DFT results

## Ti2TaFe in P4/mmm
PET-OMat-S (machine-learned potential) results
elastic stiffness constant C44: 65.18 GPa
Voigt-Reuss-Hill Poisson ratio ν_VRH: 0.333
longitudinal sound velocity v_l (polycrystalline): 5.115 km s⁻¹
transverse sound velocity v_t of the polycrystalline aggregate: 2.559 km s⁻¹
θ_D from elastic constants: 344.3 K

## U2Co2In in P4/mbm, uranium-site yttrium, 1 of 12 replaced
r2SCAN+rVV10 results
substitution energy: -1.2 eV

## Nb3AlC2N2 in P3m1, neutral missing nitrogen atom (next to 1 Al and 3 Nb), 32 atoms per supercell, pure elements as reference
HSE06 results
remark: doubtful: it includes the strain energy of another functional's geometry
E_f: 2.1 eV

## SrLaO4 in Cm, (010) surface, 10.1 Å film
r2SCAN results
E_surf: 0.8 J m⁻²

## BiSbSeTe2 in Cm, sheet, 2 layers
rev-vdW-DF2 results
remark: doubtful
conduction band minimum below the vacuum level: 5.3 eV

## hexagonal HgO, mercury-site cobalt, 1 of 12 replaced
r2SCAN+rVV10 results
a-axis lattice constant: 3.546 Å
cell parameter along the c axis: 8.644 Å
average bond length at the dopant site (2 nearest neighbors): 1.904 Å
volumetric strain based on volume per atom: -3.049 %

## HfZr3Ti2N4 in Cm
PBEsol results
electronic DOS in a window of about ±0.4 eV centered on the Fermi energy: 0.456 states/eV per atom
excess enthalpy over a mechanical mixture of C2/m Zr2TiN2 and C2/m Hf2TiN2: -0.513 meV per atom

## Ba2AuP(11-20) surface in R-3m, 18.5 Å thin film
r2SCAN results
E_surf: 0.6 J m⁻²

## Au2BrI in P42cm, 2D sheet, layer number N = 1
HISS results
theoretical direct gap E_g,dir: 3.312 eV
hole effective mass (harmonic mean over directions): 0.387 m_e

## HgZn2Te3 in P3m1, (11-20) surface, 6.6 Å film
r2SCAN results
ionization potential (IP): 5.4 eV

## PdBiSe(001) surface in P213, 9.6 Å thin film
r2SCAN results
E_surf: 0.5 J m⁻²

## arsenopyrite-type RhP2 in P21/c
HSE06 results
formation energy: -0.9 eV atom⁻¹

## Pb2HgSnTeSe3 in Pm
PBEsol results
formation energy: -0.4 eV atom⁻¹

## Ta6NbVC4 in P3m1, neutral missing carbon atom (site 2 of 4), 48-atom supercell
HSE06 results
remark: doubtful: the moment doesn't fit the electron count, so bands are partly filled on this k-mesh
theoretical HOMO-LUMO energy gap ΔE_HL: 0.000 eV
M_tot per cell: 3.5 Bohr magnetons
max. atomic spin moment m_s: 1.040 Bohr magnetons

## WMoSe4 in P-6m2, tungsten-site niobium, 1 of 4 replaced
r2SCAN+rVV10 results
theoretical HOMO-LUMO energy gap ΔE_HL: 0.000 eV

## LaCuZnGa2(100) surface in I-4m2, 8.5 Å thin film
LDA results
remark: doubtful: it includes the strain energy of another functional's geometry
E_surf: 1.5 J m⁻²

## Ga6NP5 in C222, neutral interstitial oxygen atom, 24 atoms per supercell, pure elements as reference
LDA results
remark: doubtful: it includes the strain energy of another functional's geometry
E_f: -2.0 eV

## MoSn5 in I4/mcm, neutral tin-on-molybdenum antisite defect, 24-atom supercell
PBEsol results
electronic DOS in a window of about ±0.4 eV centered on the Fermi energy: 0.453 states/eV per atom

## chalcopyrite AgInSe2(110) surface, 4.3 Å thin film
r2SCAN results
theoretical energy gap: 2.2 eV
expt.: bulk AgInSe2 (chalcopyrite, I-42d): band gap = 1.2 eV (298 K)

## MgPd4Sb in C2/m, neutral Sb-on-Pd antisite (next to 3 Mg, 7 Pd and 2 Sb), 36-atom cell
HSE06 results
electronic DOS in a window of about ±0.4 eV centered on the Fermi energy: 0.291 states/eV per atom

## AlVO4 in F-43m, aluminum-site cadmium, 1 of 8 replaced
r2SCAN results
average bond length at the dopant site (4 nearest neighbors): 2.144 Å
volumetric strain based on volume per atom: -2.585 %

## NbVSn2S6Se2 in Cm
r2SCAN results
max. atomic spin moment m_s: 1.649 Bohr magnetons
excess enthalpy over a mechanical mixture of Ima2 VSnS3Se and Ima2 NbSnS3Se: -24.28 meV per atom

## Ba2MgP2(100) surface in Cmc21, 4.4 Å thin film
HSE06 results
theoretical energy gap: 1.6 eV

## BaPdIn(001) surface in C2/m, 5.7 Å thin film
PBEsol results
electron work function: 2.2 eV

## TaW2S6 in Cm, neutral S vacancy (site 4 of 6), 27-atom cell, from the pure elements
optB88-vdW results
remark: doubtful: it includes the strain energy of another functional's geometry
E_f: 3.3 eV

## NaCl-type GaTe
r2SCAN results
a-axis lattice constant: 5.862 Å
density: 6.505 g cm⁻³
average nearest-neighbor distance: 2.931 Å
shortest interatomic distance d_min: 2.931 Å
expt.: GaTe (monoclinic, C2/m): density = 5.44 g/cm³

## YSc4In3N8 in Cm, C substituting for N (site 7 of 8), 1 in 16
SOGGA results
M_tot per cell: 0.941 Bohr magnetons
max. atomic spin moment m_s: 0.202 Bohr magnetons

## Ti6CuGa2(10-10) surface in P-62m, 6.3 Å thin film
HSE06 results
theoretical energy gap: 0.0 eV

## PtTeCl2 in P21/m, chlorine-site selenium (1-fold site), 1 of 16 replaced
MS-B86bl results
M_tot per cell: 0.999 Bohr magnetons
max. atomic spin moment m_s: 0.354 Bohr magnetons

## Hf4Se7Te in P3m1, selenium-site chlorine (site 4 of 7), 1 of 21 replaced
r2SCAN+D3(BJ) results
substitution energy: -0.3 eV

## Zn3Mo2O9 in P21/m, zinc-site copper (site 3 of 3), 1 of 6 replaced
TM results
M_tot per cell: 0.999 Bohr magnetons
max. atomic spin moment m_s: 0.656 Bohr magnetons

## LiHoSe2 in R-3m, (11-20) surface, 4.0 Å film
PBEsol results
theoretical energy gap: 0.3 eV